ZrO2 (Pca2₁) doped with Ti at 9.38% of the cation sublattice, stress-free, one SQS (Zr29Ti3O64), homogeneous switching, polar layers become spacers and spacers become polar | DFT (LDA) (remark: not checked against measurements) | ΔE between final and initial polarization states, E_final − E_initial, with dopants kept on their original sites: 0.1 meV per formula unit | spontaneous polarization P_s (half the switched charge along c): 55.6 μC/cm²